Computed values

compound; theory; remark; result
one Zn adatom on free-standing monolayer 1H-MoS2 with a 21.8° pentagon-heptagon tilt boundary containing S-S bonds; HSE06+rVV10 on r²SCAN+rVV10 geometries; "not checked against measurements; the saddle is unconfirmed; a trap on the path costs more to leave"; barrier to cross the sheet from its landing position 0.12 eV
one Y atom on free-standing pristine hexagonal bilayer SiO2; rev-vdW-DF2 on r²SCAN+rVV10 geometries; "not checked against measurements; the path didn't fully converge; a trap on the path costs more to leave"; barrier to cross the sheet from its landing position 1.43 eV
one Mo atom on free-standing monolayer 1H-WS2 with two S vacancies, one in each face and as close as they can be; rev-vdW-DF2 on r²SCAN+rVV10 geometries; "not checked against measurements; assumes that the spin changes freely"; barrier to cross the sheet from its landing position 3.18 eV
Rh adatom on freestanding 1H-MoS2 (monolayer) with one Mo atom substituted by Re; rev-vdW-DF2 on r²SCAN+rVV10 geometries; not checked against measurements; barrier to cross the sheet from its landing position 4.16 eV
Ni adatom on free-standing h-BN monolayer containing a four-atom nanopore (one N and its three nearest neighbours) with O in place of its 6 rim atoms; r²SCAN+rVV10; not checked against measurements; barrier to cross the sheet from its landing position 0.53 eV
single Ti atom on freestanding GaS monolayer with one S vacancy in the top S layer; HSE06+rVV10 on r²SCAN+rVV10 geometries; "not checked against measurements; a trap on the path costs more to leave; from below, a trap on the path costs more to leave; leaving the opening costs more"; "Eb(top→bottom) through the sheet, referenced to the landing site 1.31 eV; through-layer migration barrier for an atom landing on the lower face, relative to its landing site 0.38 eV"
single Sb atom on S-deficient freestanding monolayer 1T-HfS2, one S atom removed from the top surface; RPBE on r²SCAN+rVV10 geometries; "not checked against measurements; may not be converged"; "Eb(top→bottom) through the sheet, referenced to the landing site 4.15 eV; through-layer migration barrier for an atom landing on the lower face, relative to its landing site 2.03 eV"
one molybdenum atom on an unsupported 1T-ZrS2 monolayer with two sulfur vacancies, one on each side, at the closest possible distance; rev-vdW-DF2 on r²SCAN+rVV10 geometries; "not checked against measurements; may not be converged; the empty opening is metastable; a trap on the path costs more to leave; assumes that the spin changes freely"; barrier to cross the sheet from its landing position 0.97 eV
one Rh atom on free-standing pristine monolayer h-BN, at 4% biaxial tension; RPBE on r²SCAN+rVV10 geometries; not checked against measurements; barrier to cross the sheet from its landing position 5.10 eV
single In atom on S-deficient freestanding monolayer 1T-ZrS2, one S atom removed from the top surface; rev-vdW-DF2 on r²SCAN+rVV10 geometries; "not checked against measurements; the saddle is unconfirmed"; "Eb(top→bottom) through the sheet, referenced to the landing site 3.29 eV; through-layer migration barrier for an atom landing on the lower face, relative to its landing site 3.34 eV"
K adatom on a free-standing 1H-WS2 monolayer with a V_S2 column vacancy (top and bottom S of the same column missing); rev-vdW-DF2 on r²SCAN+rVV10 geometries; not checked against measurements; barrier to cross the sheet from its landing position 9.07 eV
one Mg atom on defect-free freestanding single-layer 1H-NbS2; r²SCAN+rVV10 on rev-vdW-DF2 geometries; "not checked against measurements; noisy, as this method makes the sheet falsely magnetic"; barrier to cross the sheet from its landing position 4.41 eV